First-principles data

According to HSE06, the (001) surface of Eu(BH4)2 in Pbcn (ending in H over H, from the bulk band edges) has an electron affinity of 2.20 eV.
According to HSE06, the (101) surface of BiInS3 in #11 (S-terminated, with S and In beneath, from the bulk band edges) has an electron affinity of 4.58 eV.
At the r2SCAN level, the (10-10) surface of Y3MnAlS7 in #173 (terminated by half a plane of Mn, with S beneath, from the bulk band edges) shows an electron affinity of 3.19 eV.
At the r2SCAN level, the (001) surface of monoclinic Bi2Te2O5(TeO3)2 (O-terminated, with half a plane of Te4O2 and O beneath, from the bulk band edges) shows an electron affinity of 2.22 eV.
According to HSE06, the (100) surface of bismuth indate in #33 (O-terminated, with O and Bi beneath, from the bulk band edges) has an electron affinity of 2.69 eV.
At the HSE06 level, the (100) surface of BaSrCu2O4 in #38 (SrCuO2-terminated, with BaCuO2 beneath, from the bulk band edges) shows an electron affinity of 1.57 eV.
According to r2SCAN+rVV10, the (011) surface of lead(II) sulfide in #62 (S-terminated, with Pb beneath, from the bulk band edges) has an electron affinity of 3.50 eV. Measurements on PbS (Fm-3m) find an electron affinity of 4.6 eV (300 K).
According to HSE06, the (101) surface of HfTi2Pt4Sb4 in #121 (Pt-terminated, with Sb beneath, from the bulk band edges) has an electron affinity of 3.42 eV.
According to HSE06, the (0001) surface of K3P in P63/mmc (ending in K over KP, from the bulk band edges) has an electron affinity of 1.40 eV.
At the r2SCAN+U level, the (331) surface of cobalt fluoride in #225 (F-terminated, with Co beneath, from the bulk band edges) shows an electron affinity of 2.53 eV.
At the r2SCAN level, the (011) surface of Y2Si4CN6 in #14 (terminated by Y (out of YN), with N (out of YN) and SiC beneath, from the bulk band edges) shows an electron affinity of 0.81 eV.
At the HSE06 level, the (110) surface of Ag2AlBSe4 in #82 (Se-terminated, with AgAl beneath, from the bulk band edges) shows an electron affinity of 3.72 eV.
At the r2SCAN+U level, the (10-10) surface of 2H-silver ferrite in #194 (AgO2-terminated, with 2 Fe beneath, from the bulk band edges) shows an electron affinity of 4.16 eV.
At the HSE06 level, the (011) surface of BaSnS3 in Pnma (ending in S over Sn, from the bulk band edges) shows an electron affinity of 4.44 eV.
According to r2SCAN+U, the (0001) surface of CaFe2O(BO3)2 in #155 (terminated by half a plane of Ca, with O3B beneath, from the bulk band edges) has an electron affinity of 1.59 eV.
At the HSE06 level, the (001) surface of C14H10Li2O6 in #14 (H-terminated, with H, H and O beneath, from the bulk band edges) shows an electron affinity of 3.22 eV.